Formula  Symmetry  Case  Functional  Calculated smallest direct gap [eV]
WMoO6  Cmm2  -1.5% axial strain in the [001] direction  HSE06@PBE  2.953
BaAl2HfO6  R32  -  revPBE  3.260
Ga2AlAs2Sb  Cm  uniaxial [001] strain of -2.25%, laterally clamped  DFT-PBE  0.521
PbGePAs  R3m  -  HSE06@PBE  1.003